r2SCAN+rVV10//rev-vdW-DF2 run on SiF adlayer on Si-terminated Mo3Si(110), surface cell area 1.35 nm² (remark: not checked against measurements; at best metastable in rev-vdW-DF2) finished: adlayer formation energy per adsorbate at 12.6 nm⁻², from HF(g), SiH4(g) and H2(g) = -1.33 eV, adlayer formation energy per adsorbate at 13.3 nm⁻², from HF(g), SiH4(g) and H2(g) = -1.26 eV
rev-vdW-DF2 run on C2H5-covered Ru(10-11), surface cell area 0.93 nm² finished: integral formation energy per adsorbate at 1.1 nm⁻², CH4(g)/H2(g) references = 0.52 eV, integral formation energy per adsorbate at 2.2 nm⁻², CH4(g)/H2(g) references = 0.56 eV, integral formation energy per adsorbate at 3.2 nm⁻², CH4(g)/H2(g) references = 0.60 eV, integral formation energy per adsorbate at 4.3 nm⁻², CH4(g)/H2(g) references = 0.68 eV, integral formation energy per adsorbate at 5.4 nm⁻², CH4(g)/H2(g) references = 0.82 eV, integral formation energy per adsorbate at 6.5 nm⁻², CH4(g)/H2(g) references = 0.96 eV
RPBE//rev-vdW-DF2 run on an adlayer of CHC on Al-terminated Al3Ti(110), 1.4 nm² cell (remark: not checked against measurements; the surface itself rearranges; lies above a mixture of thinner and denser layers in rev-vdW-DF2) finished: integral formation energy per adsorbate at 2.9 nm⁻², CH4(g)/H2(g) references = 3.72 eV
optB88-vdW//rev-vdW-DF2 run on an adlayer of Cp on Si-terminated CoSi2(111), 1.49 nm² cell (remark: not checked against measurements; the thin slab's top layer has slid) finished: integral formation energy per adsorbate at 3.4 nm⁻², CH4(g)/H2(g) references = 5.54 eV
optB88-vdW//rev-vdW-DF2 run on Cl adlayer on IrSi(011) with Si termination, indexed with b < a < c, surface cell area 1.57 nm² (remark: not checked against measurements; the surface itself rearranges; may be far too high, as forms that rebuild the surface were set aside) finished: E_f per adsorbate at 12.7 nm⁻² (average, referenced to Cl2(g)) = -1.26 eV, E_f per adsorbate at 13.3 nm⁻² (average, referenced to Cl2(g)) = -1.16 eV
r2SCAN+rVV10//rev-vdW-DF2 run on an adlayer of atomic I on Ni/Si-terminated NiSi(010) (axes b < a < c), 1.16 nm² cell (remark: not checked against measurements) finished: E_f per adsorbate at 6.1 nm⁻² (average, referenced to I2(g)) = -1.68 eV, E_f per adsorbate at 6.9 nm⁻² (average, referenced to I2(g)) = -1.54 eV, E_f per adsorbate at 7.8 nm⁻² (average, referenced to I2(g)) = -1.47 eV
optB88-vdW//rev-vdW-DF2 run on layer of atomic bromine adsorbed on the nitrogen-terminated (10-11) face of ε-TaN, surface cell area 1.12 nm² (remark: not checked against measurements) finished: E_f per adsorbate at 7.1 nm⁻² (average, referenced to Br2(g)) = -2.41 eV, E_f per adsorbate at 8.0 nm⁻² (average, referenced to Br2(g)) = -2.16 eV
optB88-vdW//rev-vdW-DF2 run on an adlayer of N(CH3)2 on Mo(111), 1.2 nm² cell finished: adlayer formation energy per adsorbate at 5.8 nm⁻², from CH4(g), NH3(g) and H2(g) = 0.97 eV
optB88-vdW//rev-vdW-DF2 run on fluorine adatom layer on the silicon-terminated NbSi2(10-12) surface, surface cell area 1.53 nm² (remark: not checked against measurements) finished: E_f per adsorbate at 0.7 nm⁻² (average, referenced to F2(g)) = -4.02 eV, E_f per adsorbate at 2.0 nm⁻² (average, referenced to F2(g)) = -4.03 eV
rev-vdW-DF2 run on an adlayer of CH3O on Al/Rh-terminated RhAl(110), 1.01 nm² cell (remark: not checked against measurements; the surface itself rearranges; may be far too high, as forms that rebuild the surface were set aside) finished: adlayer formation energy per adsorbate at 11.9 nm⁻², from CH4(g), H2O(g) and H2(g) = 0.78 eV
optB88-vdW//rev-vdW-DF2 run on an adlayer of CHC on Al-terminated θ-CuAl2(001), 1.46 nm² cell (remark: not checked against measurements; the surface itself rearranges; may be far too high, as forms that rebuild the surface were set aside) finished: integral formation energy per adsorbate at 8.2 nm⁻², CH4(g)/H2(g) references = 3.39 eV, integral formation energy per adsorbate at 9.6 nm⁻², CH4(g)/H2(g) references = 3.48 eV
rev-vdW-DF2 run on an adlayer of NH on Al-terminated NiAl(100), 1.0 nm² cell (remark: not checked against measurements; the surface itself rearranges; lies above a mixture of thinner and denser layers in rev-vdW-DF2; may be far too high, as forms that rebuild the surface were set aside) finished: integral formation energy per adsorbate at 10.0 nm⁻², NH3(g)/H2(g) references = -1.08 eV
optB88-vdW//rev-vdW-DF2 run on NH adlayer on Si-terminated NiSi2(111), surface cell area 1.15 nm² (remark: not checked against measurements; the surface itself rearranges) finished: integral formation energy per adsorbate at 12.2 nm⁻², NH3(g)/H2(g) references = 0.01 eV
rev-vdW-DF2 run on OH-covered Si-terminated MnP-type RhSi(011) (cell setting b < a < c), surface cell area 1.58 nm² (remark: not checked against measurements) finished: integral formation energy per adsorbate at 0.6 nm⁻², H2O(g)/H2(g) references = -1.22 eV, integral formation energy per adsorbate at 2.5 nm⁻², H2O(g)/H2(g) references = -1.23 eV, integral formation energy per adsorbate at 5.1 nm⁻², H2O(g)/H2(g) references = -1.24 eV
optB88-vdW//rev-vdW-DF2 run on an adlayer of atomic Rh on Rh(111), 1.01 nm² cell (remark: not checked against measurements; lies above a mixture of thinner and denser layers in rev-vdW-DF2) finished: mean formation energy per adsorbate under Rh-rich conditions (μ_Rh of the bulk solid) at 4.0 nm⁻² = 0.89 eV, mean formation energy per adsorbate under Rh-rich conditions (μ_Rh of the bulk solid) at 6.0 nm⁻² = 0.71 eV, mean formation energy per adsorbate under Rh-rich conditions (μ_Rh of the bulk solid) at 7.9 nm⁻² = 0.49 eV, mean formation energy per adsorbate under Rh-rich conditions (μ_Rh of the bulk solid) at 9.9 nm⁻² = 0.40 eV, mean formation energy per adsorbate under Rh-rich conditions (μ_Rh of the bulk solid) at 11.9 nm⁻² = 0.25 eV, mean formation energy per adsorbate under Rh-rich conditions (μ_Rh of the bulk solid) at 13.9 nm⁻² = 0.14 eV
optB88-vdW//rev-vdW-DF2 run on CHC adlayer on Al-terminated Al3Ta(110), surface cell area 1.4 nm² (remark: not checked against measurements; the surface itself rearranges; lies above a mixture of thinner and denser layers in rev-vdW-DF2) finished: integral formation energy per adsorbate at 5.7 nm⁻², CH4(g)/H2(g) references = 3.14 eV
RPBE//rev-vdW-DF2 run on SiH overlayer on ZrSi2(021) (Si termination, c < a < b), surface cell area 0.92 nm² (remark: not checked against measurements) finished: integral formation energy per adsorbate at 1.1 nm⁻², SiH4(g)/H2(g) references = -0.48 eV, integral formation energy per adsorbate at 6.6 nm⁻², SiH4(g)/H2(g) references = -0.25 eV, integral formation energy per adsorbate at 8.7 nm⁻², SiH4(g)/H2(g) references = -0.11 eV, integral formation energy per adsorbate at 10.9 nm⁻², SiH4(g)/H2(g) references = 0.03 eV
optB88-vdW//rev-vdW-DF2 run on adlayer of atomic Mo on Mo/N-terminated β-Mo2N(001), surface cell area 1.08 nm² (remark: not checked against measurements; at best metastable in rev-vdW-DF2; lies above a mixture of thinner and denser layers in rev-vdW-DF2) finished: mean formation energy per adsorbate under Mo-rich conditions (μ_Mo of the bulk solid) at 11.1 nm⁻² = 0.84 eV
optB88-vdW//rev-vdW-DF2 run on CN adlayer on Si-terminated TaSi2(10-12), surface cell area 1.53 nm² (remark: not checked against measurements) finished: adlayer formation energy per adsorbate at 0.7 nm⁻², from CH4(g), NH3(g) and H2(g) = 1.86 eV, adlayer formation energy per adsorbate at 2.6 nm⁻², from CH4(g), NH3(g) and H2(g) = 1.81 eV, adlayer formation energy per adsorbate at 3.9 nm⁻², from CH4(g), NH3(g) and H2(g) = 1.88 eV, adlayer formation energy per adsorbate at 6.5 nm⁻², from CH4(g), NH3(g) and H2(g) = 2.13 eV
r2SCAN+rVV10//rev-vdW-DF2 run on CN adsorbed on Ni-terminated δ-Ni2Si(100) (axes b < a < c), surface cell area 1.05 nm² (remark: not checked against measurements) finished: adlayer formation energy per adsorbate at 1.0 nm⁻², from CH4(g), NH3(g) and H2(g) = 2.12 eV, adlayer formation energy per adsorbate at 1.9 nm⁻², from CH4(g), NH3(g) and H2(g) = 2.15 eV, adlayer formation energy per adsorbate at 2.9 nm⁻², from CH4(g), NH3(g) and H2(g) = 2.39 eV, adlayer formation energy per adsorbate at 3.8 nm⁻², from CH4(g), NH3(g) and H2(g) = 2.55 eV, adlayer formation energy per adsorbate at 4.8 nm⁻², from CH4(g), NH3(g) and H2(g) = 2.65 eV, adlayer formation energy per adsorbate at 5.7 nm⁻², from CH4(g), NH3(g) and H2(g) = 2.72 eV
r2SCAN+rVV10//rev-vdW-DF2 run on fluorine adatom layer on the silicon-terminated (111) surface of TiSi2 in the C54 structure, surface cell area 1.36 nm² (remark: not checked against measurements; the surface itself rearranges) finished: E_f per adsorbate at 4.4 nm⁻² (average, referenced to F2(g)) = -4.16 eV, E_f per adsorbate at 6.6 nm⁻² (average, referenced to F2(g)) = -4.13 eV, E_f per adsorbate at 8.8 nm⁻² (average, referenced to F2(g)) = -4.15 eV
r2SCAN+rVV10//rev-vdW-DF2 run on adlayer of MoCp on Si-terminated hexagonal MoSi2(10-11), surface cell area 1.78 nm² (remark: not checked against measurements; lies above a mixture of thinner and denser layers in rev-vdW-DF2) finished: mean reaction energy per adsorbate for forming the adlayer from Mo(s), CH4(g) and H2(g), at 2.8 nm⁻² = 5.00 eV
optB88-vdW//rev-vdW-DF2 run on adlayer of acac on Si-terminated PtSi(011) (axes b < a < c), 1.58 nm² cell, acac: acetylacetonate (remark: not checked against measurements; the surface itself rearranges; a forced packing, past saturation) finished: adlayer formation energy per adsorbate at 5.1 nm⁻², from CH4(g), H2O(g) and H2(g) = 4.18 eV
RPBE//rev-vdW-DF2 run on an adlayer of atomic C on Ru/Si-terminated CsCl-type RuSi(110), 0.97 nm² cell (remark: not checked against measurements; the surface itself rearranges) finished: integral formation energy per adsorbate at 5.1 nm⁻², CH4(g)/H2(g) references = 2.99 eV, integral formation energy per adsorbate at 13.4 nm⁻², CH4(g)/H2(g) references = 3.08 eV
r2SCAN+rVV10//rev-vdW-DF2 run on an adlayer of CH on Ni(111), 0.85 nm² cell (remark: not checked against measurements; its magnetic state may differ from rev-vdW-DF2's) finished: integral formation energy per adsorbate at 4.7 nm⁻², CH4(g)/H2(g) references = 1.18 eV, integral formation energy per adsorbate at 16.5 nm⁻², CH4(g)/H2(g) references = 1.77 eV, integral formation energy per adsorbate at 18.9 nm⁻², CH4(g)/H2(g) references = 1.93 eV
RPBE//rev-vdW-DF2 run on Al3Sc(111) slab with Al/Sc termination and a NH adsorbate layer, surface cell area 1.16 nm² (remark: not checked against measurements; lies above a mixture of thinner and denser layers in rev-vdW-DF2) finished: integral formation energy per adsorbate at 8.6 nm⁻², NH3(g)/H2(g) references = -0.66 eV, integral formation energy per adsorbate at 12.1 nm⁻², NH3(g)/H2(g) references = -0.50 eV
rev-vdW-DF2 run on CoAl(110) slab with Al/Co termination and a CH3CH(CH2)CH3 adsorbate layer, surface cell area 0.91 nm² (remark: not checked against measurements; a forced packing, past saturation) finished: integral formation energy per adsorbate at 6.6 nm⁻², CH4(g)/H2(g) references = 3.53 eV
rev-vdW-DF2 run on hydrogen adatom layer on the HfN(100) surface exposing both hafnium and nitrogen, surface cell area 1.03 nm² (remark: not checked against measurements; the program warned about an electronic state) finished: E_f per adsorbate at 1.0 nm⁻² (average, referenced to H2(g)) = -0.36 eV, E_f per adsorbate at 3.9 nm⁻² (average, referenced to H2(g)) = -0.27 eV, E_f per adsorbate at 9.7 nm⁻² (average, referenced to H2(g)) = -0.24 eV, E_f per adsorbate at 11.7 nm⁻² (average, referenced to H2(g)) = -0.24 eV, E_f per adsorbate at 13.6 nm⁻² (average, referenced to H2(g)) = -0.24 eV, E_f per adsorbate at 15.6 nm⁻² (average, referenced to H2(g)) = -0.24 eV
RPBE//rev-vdW-DF2 run on an adlayer of atomic F on Si-terminated Mo5Si3(110), 1.01 nm² cell (remark: not checked against measurements; the surface itself rearranges; may be far too high, as forms that rebuild the surface were set aside) finished: E_f per adsorbate at 16.9 nm⁻² (average, referenced to F2(g)) = -3.14 eV
optB88-vdW//rev-vdW-DF2 run on an adlayer of EtCp on Co/Si-terminated CoSi(100), 1.56 nm² cell (remark: not checked against measurements; lies above a mixture of thinner and denser layers in rev-vdW-DF2) finished: integral formation energy per adsorbate at 3.2 nm⁻², CH4(g)/H2(g) references = 6.13 eV
rev-vdW-DF2 run on adlayer of TiCp on N/Ti-terminated TiN(100), surface cell area 1.07 nm² (remark: not checked against measurements) finished: mean reaction energy per adsorbate for forming the adlayer from Ti(s), CH4(g) and H2(g), at 0.9 nm⁻² = 5.22 eV, mean reaction energy per adsorbate for forming the adlayer from Ti(s), CH4(g) and H2(g), at 2.8 nm⁻² = 4.32 eV, mean reaction energy per adsorbate for forming the adlayer from Ti(s), CH4(g) and H2(g), at 3.7 nm⁻² = 4.28 eV, mean reaction energy per adsorbate for forming the adlayer from Ti(s), CH4(g) and H2(g), at 4.7 nm⁻² = 4.74 eV, mean reaction energy per adsorbate for forming the adlayer from Ti(s), CH4(g) and H2(g), at 5.6 nm⁻² = 5.13 eV
RPBE//rev-vdW-DF2 run on an adlayer of Cp on Si-terminated tetragonal WSi2(112), 1.66 nm² cell (remark: not checked against measurements) finished: integral formation energy per adsorbate at 0.6 nm⁻², CH4(g)/H2(g) references = 6.23 eV, integral formation energy per adsorbate at 1.2 nm⁻², CH4(g)/H2(g) references = 6.28 eV, integral formation energy per adsorbate at 1.8 nm⁻², CH4(g)/H2(g) references = 6.43 eV, integral formation energy per adsorbate at 2.4 nm⁻², CH4(g)/H2(g) references = 6.39 eV, integral formation energy per adsorbate at 3.0 nm⁻², CH4(g)/H2(g) references = 6.49 eV, integral formation energy per adsorbate at 3.6 nm⁻², CH4(g)/H2(g) references = 6.52 eV